Calculated properties

According to HSE06, ordered Cd0.5Zn0.5Te (R3m) (applied [1-100]–[0001] shear of +6.75%) has a computed band gap of 1.56 eV. According to N12, BiSbNb2O8 (P-1) has a mean electron mass of 1.73 m_e. According to r2SCAN, Li3AsO4 (I-42m) has a lowest optical phonon at the zone centre (negative if imaginary) of 255.1 cm⁻¹, a mean electronic relative permittivity of 2.680, a long-wavelength refractive index (mean over directions) of 1.637 and a birefringence (extraordinary less ordinary index) of 0.009. At the HSE06 level, Fe5Ni (P4/mmm) (-1.5% uniaxial strain along [001]) (remark: not the ground state) shows a volume of 12.4 Å³/atom. At the HSE06 level, MgZn4Se3Te2 (R3m) (+2% isotropic strain within the (0001) plane) shows a computed band gap of 1.57 eV. According to r2SCAN+SOC, HfZrTaCu (I4/mmm) has an energy of formation of 0.06 eV/atom. According to MACE-MPA-0 (machine-learned potential), Zr2Au3 (P4/nmm) has a lowest optical phonon at the zone centre (negative if imaginary) of 41.79 cm⁻¹. At the LDA level, Ti5Ru4Al (P4/mmm) shows a density of states within about 0.2 eV of the Fermi level of 0.515 states/eV per atom. According to PBEsol, Fr3CsAt4 (Im-3m) has a bulk modulus of 12 GPa. At the SCAN level, PdAuIn2 (Fm-3m) shows an energy of formation of -0.33 eV/atom. At the r2SCAN level, W4C3 (I4/mmm) shows a volume of 11.3 Å³/atom. At the LDA+U level, Co2As2O7 (C2/m) (under 15 GPa) shows a largest spin moment on one atom of 2.665 μB.